[LAK on r2SCAN geometries] amorphous indium gallium zinc oxide with an atomic ratio of In:Ga:Zn = 2:3:1, Ga atom (bonded to 4 O; 3.56 Å from the defect) at interstitial H (charge +1; as a hydroxyl; nearest metals Ga at 2.6 Å, In at 2.7 Å, In at 2.7 Å, Zn at 3.2 Å and Ga at 3.2 Å) (remark: such values missed their lab check; a learned potential made the glass; includes a lasting rearrangement of the glass): ⁷¹Ga NMR quadrupolar coupling parameter C_Q = 23.5 MHz
[HSE06 on r2SCAN geometries] a-In-Ga-O (cation ratio In:Ga = 1:5), Ga atom (with a share of the trapped electrons; neighbours O at 1.86, 1.88 and 1.91 Å; nearest metal Ga at 2.38 Å; 1.92 Å from the defect) at an O vacancy holding one H (charge -1; as H on metal; the missing O was bonded to 3 Ga; nearest metals Ga at 1.4 Å, Ga at 1.9 Å, Ga at 2.0 Å, Ga at 3.2 Å and Ga at 3.5 Å) (remark: such values missed their lab check; a learned potential made the glass; metals trap two of the electrons, and in HSE06 such forms are almost never as stable as charge +1): ⁷¹Ga NMR quadrupolar coupling parameter C_Q = -30.6 MHz, ηQ = 0.50
[HSE06 on r2SCAN geometries] amorphous indium gallium zinc oxide with an atomic ratio of In:Ga:Zn = 1:4:1, Ga atom (bonded to 5 O; 2.83 Å from the defect) at an O vacancy holding one H (charge -1; as H on metal; the missing O was bonded to 1 In, 1 Ga and 1 Zn; nearest metals Zn at 2.2 Å, Ga at 2.2 Å, In at 2.5 Å, Ga at 2.8 Å and Zn at 3.1 Å) (remark: such values missed their lab check; a learned potential made the glass; it may ionize in a larger cell; metals trap two of the electrons, and in HSE06 such forms are almost never as stable as charge +1): ⁷¹Ga NMR quadrupolar coupling parameter C_Q = -14.2 MHz
[LAK on r2SCAN geometries] a-Ga-Zn-O (cation ratio Ga:Zn = 5:1), Ga atom (bonded to 5 O; 2.56 Å from the defect) at interstitial H (charge +1; as a hydroxyl; nearest metals Ga at 2.5 Å, Ga at 2.6 Å, Ga at 2.6 Å, Ga at 2.7 Å and Ga at 3.3 Å) (remark: such values missed their lab check; a learned potential made the glass; includes a lasting rearrangement of the glass): ⁷¹Ga NMR quadrupolar coupling parameter C_Q = -20.0 MHz
[HSE06 on r2SCAN geometries] non-crystalline Ga₂O₃, Ga atom (bonded to 5 O; 3.36 Å from the defect) at interstitial H (charge -1; as H on metal; nearest metals Ga at 1.5 Å, Ga at 2.5 Å, Ga at 2.8 Å, Ga at 3.2 Å and Ga at 3.4 Å) (remark: such values missed their lab check; a learned potential made the glass; usually not the lowest form at this charge): ⁷¹Ga NMR quadrupolar coupling parameter C_Q = -29.5 MHz
[r²SCAN] a-In-Ga-O (cation ratio In:Ga = 1:2), Ga atom (bonded to 5 O; 3.50 Å from the defect) at interstitial H (charge -1; as H on metal; nearest metals Ga at 1.8 Å, In at 2.1 Å, In at 2.4 Å, In at 3.3 Å and Ga at 3.5 Å) (remark: such values missed their lab check; a learned potential made the glass; usually not the lowest form at this charge; includes a lasting rearrangement of the glass): ⁷¹Ga NMR quadrupolar coupling parameter C_Q = 14.8 MHz, ηQ = 0.33
[LAK on r2SCAN geometries] a-Ga-Zn-O (cation ratio Ga:Zn = 2:1), Ga atom (bonded to 4 O; 3.94 Å from the defect) at interstitial H (charge -1; as a hydroxyl; nearest metals Ga at 2.4 Å, Zn at 2.5 Å, Zn at 2.7 Å, Ga at 3.2 Å and Ga at 3.2 Å) (remark: such values missed their lab check; a learned potential made the glass; metals trap two of the electrons): ⁷¹Ga NMR quadrupolar coupling parameter C_Q = 18.4 MHz